Simulation summary

Compound, Space group, Case, Functional, Remark, Result
clean Si0.25Ge0.75(001)-2×1, -, "band of the symmetric Ge-H stretch of GeH3 bonded to Si (one mode per cell) at the reacting site after the step GeH4(g) → GeH3* + H* (at the two atoms of one dimer (bare Si and bare Si)), 2.5 nm² cell", r2SCAN+rVV10, the product may have lower forms, harm. freq. 2112 cm-1; ν_anh (Morse estimate) 2033 cm-1; harmonic wavenumber with deuterium substituted for hydrogen 1498 cm-1
gas-phase reaction CuCp(PH3) → CuCp + PH3, -, -, CCSD(T)//PBE0-D3(BJ), -, bond dissociation enthalpy (BDE) at 298 K 184.1 kJ/mol
"OH-terminated disordered RuO2 layer on Ru(0001) at 3.8 OH/nm², modelling native ruthenium oxide", -, "reaction [C2H3O2]* + Ru(tmm)(CO)3 → [C2H3O2]Ru(tmm)(CO)2* + CO (Ru(tmm)(CO)3 = tricarbonyl(trimethylenemethane)ruthenium) at a full inhibitor layer of acetic acid (bound by AcOH + OH* → C2H3O2* + H2O; 3.8 per nm²), 1.57 nm² cell, gas at 10 Pa", transition-state theory on optB88-vdW//r2SCAN+rVV10, not checked against measurements; an unconfirmed saddle; its electronic state is in doubt; one patch of a glass that a learned potential made; with estimated vibrations, "log10 of the net rate per site in s⁻¹ at 150 °C, for this reaction in the absence of competing ones -13.0; log10 of the net rate per site in s⁻¹ at 250 °C, for this reaction in the absence of competing ones -10.8; log10 of the net rate per site in s⁻¹ at 350 °C, for this reaction in the absence of competing ones -9.2"
the gas-phase dissociation SiF4(NMe3) → SiF3(NMe3) + F, -, -, PBE0-D3(BJ)//ωB97X-D3(BJ), not checked against measurements, "bond strength (BDE, 0 K) 6.48 eV"
Si, -, "Au in an interstitial position, net spin 1 μB at charge 0 and 0 μB at charge -1, in a metastable form at charge -1", DD-r2SCAN, one charge is never the lowest (negative U); such values missed their lab check, "classical (Franck-Condon) emission energy for radiative electron capture at charge 0 0.07 eV; vertical excitation energy from the defect level to the CBM, initial charge state -1 0.08 eV; vertical emission energy for radiative capture of a hole by the defect in charge state -1 1.06 eV; E_opt (vertical), hole photoionization to the valence band from charge 0 1.08 eV"
amorphous Si40O40N18C10H14 cell representing SiOCN with 11 at.% H, -, "reaction Si-C + HF → Si-F + H-C of one molecule with one Si-C bond, at one 1.84 Å bond picked as typical, with the attacked Si bonded to 1 O and 3 C, and the leaving C to 2 H and 2 Si at angles of 105°, 109° and 114° to the bond", transition-state theory on r2SCAN+rVV10, not checked against measurements; the glass is a bond-switching model; no tunnelling or back reaction, decadic logarithm of the kinetic prefactor in s⁻¹ with the zero-point vibrational term at 900 °C 13.8
Σ41 (540)[001] symmetric tilt grain boundary in CsCl-type IrAl, -, -, DFT (r2SCAN), not checked against measurements; a lower structure may exist, interfacial energy of the grain boundary 1.274 J/m2; area-normalised excess volume 0.34 Å
amorphous In-Ga-Zn oxide (In:Ga:Zn = 10:1:1), -, "In atom (neighbours O at 2.06, 2.08, 2.09, 2.09 and 2.38 Å; nearest metal In at 3.11 Å; 2.36 Å from the defect) at an O vacancy (charge +2; the missing O was bonded to 4 In; nearest metals In at 2.1 Å, In at 2.4 Å, In at 2.6 Å, In at 2.6 Å and Zn at 3.4 Å)", HSE06 on r2SCAN geometries, "such values missed their lab check, which had only other elements; a learned potential made the glass", quadrupole coupling constant C_Q of ¹¹⁵In 138 MHz; EFG tensor asymmetry 0.51
4H-SiC, "P63mc, No. 186", "Gd dopant on a C site, on the 2a site with 4 Si neighbours at a mean 1.89 Å", hybrid DFT (HSE06), the host's gap may be too narrow; not checked against measurements; 4f levels left out, E(−/+) - E_VBM 2.55 eV; E_CBM - E(−/+) 0.59 eV
neutral complex [VF3(H2O)3] in water, -, "octahedral, triplet", ωB97M-V/SMD//B3LYP-D4 with no outer waters, -, lowest V–F WBI 0.54; max. WBI(V–F) 0.60; lowest V–OH2 Wiberg bond index 0.23; largest Wiberg index between vanadium and any aqua ligand 0.28
wurtzite AlN with Ga on 4.17% of the cation sites and La on 4.17% of the cation sites, -, "stress-free, one quasi-random Al44Ga2La2N48 cell", r2SCAN+rVV10, -, ρ 3.654 g/cm3; effective polar phonon wavenumber perpendicular to c 626 cm-1; effective polar phonon frequency along c 571 cm-1
cluster of 4 Al atoms on a MoS2 monolayer, -, unreacted with the surface, rev-vdW-DF2, the same calculation in r2SCAN+rVV10 missed its lab check, energy of the heaped or upright form less the flat-lying form 0.63 eV
Al7BN8, Cm, "vanadium (V, which isn't a vacancy) on Al's site, an ordered alloy, on the 4b site with 4 N neighbours at a mean 1.90 Å", DD-RSH-CAM, a charge may not be stable; this method missed its lab check on levels, 300 K emission peak width (FWHM) for capture of a CBM electron by the +1 charge state 0.73 eV
wurtzite AlN with Zn on 16.7% of the cation sites and Zr on 16.7% of the cation sites, -, "(0001) film at -3% biaxial strain, one quasi-random Al32Zn8Zr8N48 cell", DFT (LDA), the same calculation in r2SCAN+rVV10 missed its lab check, thickness-mode electromechanical coupling coefficient kt² 5.8 %
Pt5SnP, "P4/mmm, No. 123", r2SCAN structure, HSE06 + Boltzmann transport with a constant mean free path, the same calculation in r2SCAN missed its lab check; the lattice has imaginary phonons at 295 K in one or more functionals, single-band carrier concentration at 295 K from the absolute value of the mean R_H 2.68 ×10²² cm⁻³; Hall mobility at 295 K normalized to a 1 nm mean free path 1.32 cm²/(V s)
ZnInGaO4, R3m, "P on O's site, ordered model, (3 Ga + 1 Zn)-coordinated O site, charge +1, P relaxed off the site", PBEsol (partly with r2SCAN force constants) + T-matrix, "not checked against measurements; the defect's scattering is probably a little low; a weak resonance can come from the cell's size; the real, disordered material conducts heat much less well", ν_res for phonon scattering 2.1 THz
InP, -, "Be dopant on an In site, charge -1, no free-carrier scattering, 1e20 defects/cm³", HSE06 (partly with r2SCAN force constants) + T-matrix and Boltzmann transport, the same calculation in r2SCAN missed its lab check on dopants that give free carriers, lattice thermal conductivity at 300 K with defect scattering from the mass difference only 36.5 W/m·K
K_i in amorphous TiO2, -, "charge +1, mean over cells", r2SCAN+rVV10 on r2SCAN geometries, not checked against measurements; a learned potential made the glass; a lower path may be missing, ΔE‡ for 10 Å migration from the lowest-energy site 3.32 eV
o-HfO2, "Pca21, No. 29", "Al dopant on a Hf site adjacent to an O monovacancy, in its lowest form at each charge", hybrid DFT (HSE06), not checked against measurements, "V_rel (q = +1, E_F = VBM) -0.3 Å^3; ΔV_rel (q = +1, E_F = E_C) 1.2 Å^3; strain derivative of the defect formation energy, dE_f/dε, for biaxial tension in the (001) plane, q = +1, E_F at the VBM 31 meV/%; first derivative of the defect formation energy with respect to tensile strain, [100] uniaxial stress, q = +1, Fermi level pinned at the top of the valence band -19 meV/%"
"SiO2 (amorphous, 4.1 surface OH per nm²)", -, "F atom (bonded to Si of the surface) of reacted F2 (split into F (on Si) and FHO (with OH from the slab, with no bond to the surface)), coverage 0.69 per nm²", PBEsol ΔSCF on r2SCAN+rVV10 geometries, "its lab check passed, but had no case like this; one small patch, and a learned potential made the glass; the surface is metastable, as it has a lower form; other products may be lower", "F 1s BE (vs. E_vac of the adsorbate-free surface, one-point calibration to experiment) 692.38 eV"
IrCl⁻ + CO⁺ ion-pair channel of gas-phase IrCl(CO) under electron impact, -, -, ωB97M-V//ωB97X-D3(BJ), not checked against measurements; a ground state's spin is unsure, thermodynamic threshold energy at 0 K 14.84 eV
non-crystalline In–Ga–Zn oxide with [In]:[Ga]:[Zn] = 5:1:3, -, "O atom (bonded to 3 In at 2.11 to 2.31 Å), defect-free, quenched sample 1", HSE06 on r2SCAN geometries, such values missed their lab check; a learned potential made the glass, ¹⁷O quadrupole coupling constant (C_Q) -3.31 MHz
amorphous GaZnO_x (Ga/Zn = 5/1), -, "Ga atom (neighbours O at 1.81, 1.82, 1.84 and 1.92 Å; nearest metal Ga at 2.95 Å; 2.69 Å from the defect) at an O vacancy holding two H (charge +1; as unbonded H and H on metal; the missing O was bonded to 3 Ga; nearest metals Ga at 1.7 Å, Ga at 2.1 Å, Ga at 2.5 Å, Ga at 3.0 Å and Ga at 3.4 Å)", HSE06 on r2SCAN geometries, a learned potential made the glass; this form is never the stable one in HSE06, s-channel spin population in the atom's projector augmented-wave sphere -0.002 electrons; p-orbital spin population in the atom's PAW sphere -0.003 electrons; d component of the site-projected spin magnetisation (PAW sphere) -0.001 electrons
non-crystalline In–Ga–Zn oxide with [In]:[Ga]:[Zn] = 4:2:3, -, "O atom (bonded to 3 In and 1 Ga; 2.54 Å from the defect) at an O vacancy holding one H (charge +1; as H on metal; the missing O was bonded to 3 In; nearest metals In at 2.1 Å, In at 2.2 Å, In at 2.4 Å, In at 3.1 Å and In at 3.2 Å)", DFT (r2SCAN), such values missed their lab check; a learned potential made the glass, ¹⁷O quadrupole coupling constant (C_Q) -2.12 MHz; EFG tensor asymmetry 0.45
sublimation Cu3(C5H4F3N2)3(s) → Cu3(C5H4F3N2)3(g) (C5H4F3N2 has SMILES Cc1cc(C(F)(F)F)n[n-]1), -, "molecular crystal, space group Cc, 2 formula units per primitive cell", PBE0-D4//rev-vdW-DF2, the same calculation in rev-vdW-DF2 missed its lab check on differences between like compounds, "static energy of sublimation ΔE_sub, phonons and molecular vibrations excluded 169.9 kJ/mol; enthalpy of sublimation at 298 K, estimated as the static sublimation energy minus 2RT 165.0 kJ/mol; change in D4 dispersion energy on sublimation (static, gas minus crystal) 182.0 kJ/mol"
hcp Ru(0001) interlayer of 2 atomic planes between fcc Rh(111) leads, -, "listed from the bottom up, strained by up to 0.4%, close-packed rows parallel, the two leads aligned", DFT (r2SCAN), an idealized interface, interlayer separation d (lower Rh/Ru) 2.16 Å; min. interfacial d(Rh-Ru) (bottom Rh to Ru layer) 2.66 Å
wurtzite Al0.83Sc0.17N:O with 6.25% anion-site substitution and 2.08% of cation sites vacant for charge compensation, -, "stress-free, one quasi-random Al39Sc8N45O3 cell", DFT (PBEsol), the same calculation in r2SCAN+rVV10 missed its lab check, thickness-mode electromechanical coupling coefficient kt² 16.6 %
reaction cyclo[C(CF3)CHC(CF3)OSiHO]* → SiHOC(CF3)(CHC(CF3)(O))* on Ir(211), -, -, harmonic transition-state theory on optB88-vdW//rev-vdW-DF2, the same calculation in rev-vdW-DF2 missed its lab check on barriers, log10 of the forward rate constant in s⁻¹ at 200 °C 5.3; log10 of the forward rate constant in s⁻¹ at 300 °C 6.6; log10 of the forward rate constant in s⁻¹ at 400 °C 7.6; log10 of the reverse rate coefficient in s⁻¹ at 300 °C 10.9
a-MoO3 with 4.1 OH/nm² (Mo native oxide model), -, "tetrakis(tert-butoxo)hafnium adsorbed, 1.46 nm² cell", r2SCAN+rVV10, not checked against measurements; one patch of a glass that a learned potential made, energy change on adsorption of the intact molecule (negative if bound) -1.41 eV
intermediate in the aqueous cleavage of the Si-F bond of Si(OSiH3)(OH)2-F (a cluster model of fluorinated SiO2) by OH⁻, -, "3 further explicit waters, etchant at 1 mol/L, associative path; at this point: adduct", B3LYP-D4/C-PCM, -, distance between the central Si and the leaving F 1.719 Å
bare W(110), -, "surface W atom (bonded to 10 W, and to W and Cl of the adsorbate; level with the adsorbate-free surface's top heavy atom; one of 2 alike) beside reacted WCl5 (split into Cl3W (on W) and 2 × Cl (on W)), coverage 0.88 per nm²", r2SCAN ΔSCF on r2SCAN+rVV10 geometries, "its lab check passed, but had no case like this; other products may be lower", "W 4f7/2 binding energy (referenced to the Fermi level, calibrated to one measured line) 31.18 eV; W 4f7/2 CLS relative to the substrate component -0.21 eV; ΔBE_initial(W 4f7/2) vs. substrate peak -0.15 eV; final-state contribution to the W 4f7/2 core-level shift relative to the substrate peak -0.06 eV"
single molybdenum atom substituted into the rhodium lattice 1.2 Å beneath the (110) face, -, -, RPBE on rescaled rev-vdW-DF2 geometries, the same calculation in rev-vdW-DF2 missed its lab check on pure metals, "E_sub (Mo replacing Rh, solid Mo and Rh as references) -1.11 eV; impurity segregation energy, E(this site) − E(same site type 5.2 Å deep) -0.13 eV"